Calculated properties

- Ta$_{7}$Ni$_{7}$B$_{2}$P$_{5}$ in Amm2, element: Ni, temperature: 1200, vacancies: 2: PET-MAD, by classical dynamics (remark: an upper limit) log10 of the Ni tracer diffusion coefficient (or its upper bound) at 1200 K with 2% Ni vacancies, from MD with a universal interatomic potential -7.94 cm²/s